Compound & Symmetry & Case & Theory & Remark & Result \\
\hline
tetragonal TiAl & #123 & decohesion between adjacent (100) planes, CuAu-I type, split between planes spaced 1.99 Å apart, Ti and Al in the top layer of each half & r2SCAN meta-GGA & not checked against measurements; r2SCAN probably overstates the clean faces' magnetism & relaxed W$_{sep}$ (1×1 cell, total for the two surfaces) 3.42 J/m²; unrelaxed cleavage energy (total for both faces) 3.44 J/m²; maximum traction under rigid separation 22.5 GPa; opening δ at σ$_{max}$ 0.71 angstrom; unrelaxed cleavage energy per broken bond 0.43 eV \\
amorphous In-Ga-Zn oxide (In:Ga:Zn = 2:3:1) & - & O atom (neighbours Ga at 2.02 Å (which has 5 O), In at 2.11 Å (4 O), In at 2.14 Å (5 O); 2.54 Å from the defect) at an O vacancy (charge 0; the missing O was bonded to 2 In and 2 Ga; nearest metals Ga at 1.6 Å, In at 2.0 Å, In at 2.2 Å, Ga at 2.2 Å and Zn at 3.5 Å), 1 eV broadening, energy scale calibrated to ZnO's measured peak & r²SCAN with a full core hole & such values missed their lab check; a learned potential made the glass & onset energy of the oxygen K-edge NEXAFS spectrum at the 0.25 Mb level 530.93 eV; O K-edge XAS intensity-weighted average energy (IWAE, 528–548 eV) 538.27 eV; X-ray absorption peak energy E$_{p}$ (O K edge, 1st of 3 peaks) 533.6 eV; E$_{peak}$ (O K-edge XAS, 2nd of 3 peaks) 539.7 eV; E$_{peak}$ (O K-edge absorption, peak 3 of 3) 545.7 eV \\
amorphous InGaZnO4 with 6.9 OH per nm² & - & band of the Ga-O stretch of O bonded to Ga and Si (mixed with the antisymmetric Si-Cl stretch of Cl bonded to Si; one mode per cell) at the reacting site before the step O-H* + O-Si(SiCl3)Cl2* → (O)2Si(SiCl3)Cl* + HCl (earlier: Si2Cl6 binds at O-H and loses Cl as HCl; SiCl3 = trichlorosilyl), 1.2 nm² cell & r²SCAN+rVV10 & one small patch, and a learned potential made the glass & average length of the stretching bonds 1.814 angstrom; Cartesian harmonic force constant k coupling the two atoms along their bond 15.3 eV/Å²; contrib. of named motion to band 39 % \\
zinc-blende SiGe & F-43m & Fe on Si's site, an ordered alloy, charge -1, spin 5/2, about Td symmetry, nucleus: Fe with 4 Ge at 2.43 Å, part of the defect and with the most spin & PBEsol on HSE06 geometries & the ground state is unsure & spin-up minus spin-down electron count in the atom's Voronoi cell 3.481 electrons \\
monoclinic (P21/c) Hf0.5Zr0.5O2 with Y on 12.5% of the cation sites and compensating vacancies on 3.12% of the O sites & - & clamped to the polar phase's (111) plane at +2% biaxial strain, in its own lowest orientation, one quasi-random Hf14Zr14Y4O62 cell & HSE06 on r²SCAN+rVV10 geometries & not checked against measurements; the polar phase is strongly distorted & HOMO energy relative to the polar Pca2_1 film, anion-aligned -0.18 eV; CBM relative to the polar Pca21 film's CBM, anion-aligned -0.28 eV \\
zincblende InP & - & substitutional Cl on the P site, q = 0, Cl displaced into an interstitial–vacancy-like geometry, n$_{def}$ = 1 × 10²⁰ cm⁻³ & HSE06 (partly with r²SCAN force constants) + T-matrix and Boltzmann transport & the same calculation in r2SCAN missed its lab check; rough, as an atom is too loosely held to be harmonic & average inverse relaxation time for phonon-defect scattering at 0.5 THz (mass term only) 6.8e-05 ns⁻¹; average inverse relaxation time for phonon-defect scattering at 1 THz (mass term only) 0.0014 ns⁻¹; average inverse relaxation time for phonon-defect scattering at 1.5 THz (mass term only) 0.011 ns⁻¹; average inverse relaxation time for phonon-defect scattering at 2 THz (mass term only) 0.061 ns⁻¹; average inverse relaxation time for phonon-defect scattering at 3 THz (mass term only) 0.040 ns⁻¹ \\
m-HfO$_{2}$($\bar{1}$11) carrying 2.3 terminal OH/nm², 2.3 bridging OH/nm² and 2.3 H$_{2}$O/nm² & - & reaction O-H* + ZnEt2 → O-ZnEt* + C2H6 (first ligand exchange), in-plane supercell area 1.31 nm² & HSE06-D3(BJ)//r²SCAN+rVV10 & r2SCAN+rVV10 missed its lab check on barriers; other bonds change too & barrier height referenced to the adsorbed state 0.63 eV; E$_{TS}$ relative to separated reactants -0.50 eV; reverse activation barrier measured from the adsorbed final state 1.14 eV; ΔE‡_overall, largest rise from any state to a subsequent one, desorption step included 0.63 eV \\
amorphous HfO$_{2}$ on an amorphous Al$_{2}$O$_{3}$ substrate & - & Hf atom (bonded to 6 O at 2.07 to 2.26 Å and 1 Al at 3.10 Å; 2.1 Å from the defect's centre; 1.4 Å into the amorphous HfO2 from the interface) at an O vacancy (charge 0; 0.1 Å into the amorphous Al2O3 from the interface) in a stack & HSE06 ΔSCF & atoms' shifts narrowly missed their lab check; one small model of the interface; a lower structure may be missing; the frozen core made Hf's shifts 21% too large in test molecules & Hf 4f binding energy shift relative to the average inside the defect-free amorphous HfO$_{2}$ -0.31 eV \\
conversion of one adsorbed H$_{2}$O$_{2}$ to 2 adsorbed OH species on the molybdenum (110) surface precovered by N(CH$_{3}$)$_{2}$ at an areal density of 4.5 per nm² & - & slab cell with a surface area of 1.12 nm² & optB88-vdW//rev-vdW-DF2 & not checked against measurements & reaction energy with each species adsorbed separately -5.16 eV \\
shorted metal/Zn$_{0.67}$Mg$_{0.33}$O/metal structure ((0001)-oriented wurtzite film, Ru(0001) electrodes) & - & 8 cation planes thick, ordered alloy with zigzag chains of the rarer cation, hcp Ru strained to fit the film, abrupt single-domain model, planes counted from the interface that the polarization points away from & r²SCAN+rVV10 & not checked against measurements & average Bader charge of the cations in cation plane 1 1.39 e; average Bader charge of the cations in cation plane 2 1.40 e; average Bader charge of the cations in cation plane 3 1.41 e; average Bader charge of the cations in cation plane 4 1.41 e; average Bader charge of the cations in cation plane 5 1.41 e; average Bader charge of the cations in cation plane 6 1.41 e \\
reaction Ni(iPr-dad)2* → Ni(iPr-dad)* + iPr-dad* on Ni/Si-terminated NiSi(111) precovered with 3.9 I per nm² & - & 1.54 nm² cell, iPr-dad: 1,4-diisopropyl-1,4-diazabutadiene & RPBE//rev-vdW-DF2 & a lower path may have been missed; the reactant is unbound in this method, so this means little & activation energy (E$_{a}$) relative to the adsorbed reactant state 1.23 eV \\
a 3-atom Ti cluster on bare β-Mo2N(001) & - & lowest form found, unreacted with the surface & r²SCAN+rVV10 & this method missed its lab check; rests on an intact structure that is metastable against reacting with the surface; the slab's magnetism may be an artefact & dissociation energy for loss of one atom as an isolated adatom 0.77 eV \\
cubic CoAl & #221 & $\mathrm{He_{i}}$ migration & r²SCAN+rVV10 + harmonic transition-state theory on rescaled r²SCAN geometries and vibrations & not checked against measurements; run without spin, though r2SCAN would give the crystal moments; the barrier differs much at the rougher settings that chose the path; most of the impurity would be trapped at vacancies, so a measured diffusivity would be lower & log₁₀ D (D in m²/s) at 100 °C -10.2; log₁₀ D (D in m²/s) at 400 °C -8.3; log₁₀ D (D in m²/s) at 800 °C -7.4; activation energy for diffusion from the Arrhenius slope at 400 °C 0.31 eV; base-10 logarithm of the Arrhenius prefactor for diffusion in m²/s at 400 °C -6.0 \\
tetragonal Ta & #136 & H at a vacancy trap site, energetically preferred inequivalent Ta site, equilibrium vacancies, partial pressure of H$_{2}$ 1 bar, compound formation excluded & r²SCAN+rVV10 on rescaled r²SCAN geometries & not checked against measurements & base-10 logarithm of the solid solubility of hydrogen at 100 °C in atoms per matrix atom -35.6; base-10 logarithm of the solid solubility of hydrogen at 400 °C in atoms per matrix atom -21.4; base-10 logarithm of the solid solubility of hydrogen at 800 °C in atoms per matrix atom -14.7 \\
diamond (C) & - & substitutional Ga dopant, charge +1, spin 1, about C3v symmetry, nucleus: C with 4 C at 1.53 to 1.54 Å, 3.73 Å from the atom with the most spin, mean of 6 alike & HSE06 hybrid DFT & probably depends on the cell's size & smallest-magnitude principal value of the ¹³C hyperfine tensor 0.23 MHz; principal ¹³C hyperfine coupling constant of intermediate magnitude 0.35 MHz; principal ¹³C hyperfine coupling constant of largest magnitude 3.14 MHz; core spin-polarisation contribution to the ¹³C Fermi contact term -0.91 MHz \\
4H-SiC & P63mc & Al on Si's site next to C on Si's site, 4H polytype, charge 0, spin 1/2, on the quasi-cubic site of Si and the quasi-cubic site of Si, about C1 symmetry, nucleus: C with 3 Si at 1.85 to 1.87 Å and 1 Al at 1.96 Å, 3.26 Å from the atom with the most spin & r²SCAN on HSE06 geometries & in a test radical the isotropic part was over 25% off the all-electron value & ¹³C isotropic hyperfine parameter a$_{iso}$ 13.4 MHz; anisotropic ¹³C HFC A$_{aniso}$ (A∥ = A$_{iso}$ + 2A_aniso) 9.13 MHz \\
H_O (one H on an O site) in amorphous Al-Sn-Zn oxide with Al:Sn:Zn = 1:2:4 & - & - & HISS & a learned potential made the glass; not checked against measurements & σ over sites of the lowest single-hop barrier for metal-bonded H to hydroxyl, charge +1 0.41 eV; σ(E$_{a}$,min) over sites for a single metal-to-metal H hop, q = +1 0.69 eV \\
m-ZrO$_{2}$ & - & substitutional Ca on the Zr site adjacent to substitutional Hf on the Zr site, charge -2, atom: Ca with 7 O at 2.21 to 2.41 Å, part of the defect & r²SCAN ΔSCF & such values missed their lab check, which had only other elements & Ca 2p core-level shift with respect to Ca_Zr in the -2 charge state 0.02 eV; initial-state term of ΔE$_{B}$(Ca 2p) (reference: Ca on the Zr site, defect charge -2) 0.02 eV; final-state component of the Ca 2p CLS (vs. Ca_Zr with q = -2) 0.00 eV \\
reaction TiCpCl3* → TiCl3* + (Cp)* on Si/Ti-terminated C54-TiSi2(131) (axes a < b < c) & - & - & rev-vdW-DF2 & this method missed its lab check; it probably has a faster way to split; DFT didn't follow the whole path & activation energy (E$_{a}$) relative to the adsorbed reactant state 1.11 eV; E$_{a}$,app (from the gas-phase reactant) -1.72 eV \\
pre-reactive complex in the gas-phase insertion reaction of SiCl(CH$_{3}$)$_{3}$ with GeH$_{2}$ to give CH$_{3}$Si(CH$_{3}$)$_{2}$GeH$_{2}$Cl & - & in the singlet electronic state & r²SCAN-D4//ωB97X-D3(BJ) & not checked against measurements & ΔH(298 K) relative to separated reactants -49.9 kJ mol⁻¹ \\
the reaction SiH3CH3* → CH3* + SiH3* on Si-terminated Mo3Si(110) precovered with 5.9 I per nm² & - & 1.35 nm² cell & optB88-vdW//rev-vdW-DF2 & the same calculation in rev-vdW-DF2 missed its lab check on clean surfaces' barriers; the layer rearranges into a higher form than its reference, and a lower one may exist; it binds differently on the clean surface & difference in gas-referenced transition-state energy between the covered and clean surfaces (covered − clean) 1.85 eV \\
cubic TiN & #225 & substitutional Bi on the Ti site, chemical potentials bounded by the elemental phases or spontaneous vacancy formation, competing compounds not considered & optB86b-vdW on r²SCAN geometries & not checked against measurements & heat of solution of bulk bismuth at the Ti-rich limit 8.57 eV; heat of solution of bulk bismuth at the N-rich limit 6.06 eV \\
gaseous Ru(C4H6) & - & name: (butadiene)ruthenium & binary-encounter-Bethe (BEB) theory on G0W0 levels//ωB97X-D3(BJ) & not checked against measurements & total electron impact ionisation cross-section at 50 eV 19.7 Å²; total electron impact ionisation cross-section at 70 eV 20.2 Å²; total electron impact ionisation cross-section at 100 eV 19.3 Å²; total electron impact ionisation cross-section at 200 eV 15.1 Å²; total electron impact ionisation cross-section at 500 eV 8.81 Å²; total electron impact ionisation cross-section at 1000 eV 5.32 Å² \\
amorphous In-Ga-Zn oxide (In:Ga:Zn = 4:1:1) & - & O atom (bonded to 2 In and 1 Ga; 3.05 Å from the defect) at an O vacancy (charge 0; the missing O was bonded to 3 In; nearest metals In at 1.7 Å, In at 2.1 Å, In at 2.5 Å, In at 3.1 Å and In at 3.1 Å) & r2SCAN meta-GGA & such values missed their lab check; a learned potential made the glass; it may ionize in a larger cell & ¹⁷O quadrupolar coupling constant C_Q 6.09 MHz; EFG asymmetry parameter η 0.10 \\
Re atom inserted into amorphous TaB$_{2}$ & - & initially placed in the largest voids and relaxed, averaged over sites & RPBE on r²SCAN geometries & not checked against measurements; a learned potential made the glass; the glass settled further at some sites & dissolution energy relative to bulk Re 0.22 eV \\
cubic RuSi & #221 & uniaxial strain ⊥ (111), zero transverse strain & r2SCAN meta-GGA & - & bond distance r_Ru–Si (bond with the largest elongation, ε$_{tensile}$ = 0%) 2.523 angstrom; bond distance r_Ru–Si (bond with the largest elongation, ε$_{tensile}$ = 1.2%) 2.553 angstrom; bond distance r_Ru–Si (bond with the largest elongation, ε$_{tensile}$ = 3%) 2.599 angstrom; bond distance r_Ru–Si (bond with the largest elongation, ε$_{tensile}$ = 6%) 2.674 angstrom \\
amorphous In-Ga-Zn oxide (In:Ga:Zn = 2:1:2) & - & 11 O atoms (those within 4 Å of the defect) at an O vacancy (charge +2; the missing O was bonded to 2 In and 1 Zn; nearest metals In at 2.2 Å, In at 2.3 Å, Zn at 2.5 Å, Zn at 2.9 Å and Ga at 3.5 Å) & r2SCAN meta-GGA & not checked against measurements; a learned potential made the glass; without the cell's charged background, about 0.2 eV higher per unit of positive charge & average O 1s XPS binding-energy shift (initial-state approximation, referenced to the same atoms without the defect) 0.48 eV \\
the gas-phase dissociation GeMe3(NSi2H6) → GeMe2(NSi2H6) + CH3 & - & - & CCSD(T)//ωB97X-D3(BJ) & not checked against measurements & BDE(0 K) 3.46 eV \\
a 4-layer stack of WSi2N4 in AbBcBbA BcCaCcB CaAbAaC BcCaCcB stacking & - & sites lettered from the bottom, anions in capitals & DFT-LDA & not checked against measurements; the LDA lacks long-range dispersion & per-interface interlayer cohesive energy 9.83 meV Å⁻² \\
amorphous Ga-Zn mixed oxide with a molar Ga-to-Zn ratio of 1:1 & - & O atom (bonded to 3 Ga; 2.88 Å from the defect) at an O vacancy (charge 0; the missing O was bonded to 1 Ga and 2 Zn; nearest metals Ga at 1.4 Å, Zn at 1.5 Å, Zn at 1.8 Å, Ga at 3.3 Å and Ga at 3.4 Å) & r2SCAN meta-GGA & such values missed their lab check; a learned potential made the glass & ¹⁷O quadrupolar coupling constant C_Q 5.52 MHz; EFG asymmetry parameter η 0.26 \\
OsSi & Pm-3m & antisite disorder, long-range order parameter 0.75, where 1 is ordered and 0 random, begun with parallel moments & LDA on PBEsol geometries & the lattice partly rebuilt itself on relaxing; relaxed without spin & site-averaged absolute magnetic moment 0.00 μB; maximum absolute atomic magnetic moment 0.00 μB \\
cubic NiSi$_{2}$ & #225 & O bound to the Si vacancy & RPBE on rescaled r²SCAN geometries & not checked against measurements & log10 of the vacancy concentration per host atom required to trap 50% of the O at 100 °C -6.6; log10 of the vacancy concentration per host atom required to trap 50% of the O at 400 °C -3.9; log10 of the vacancy concentration per host atom required to trap 50% of the O at 800 °C -2.7 \\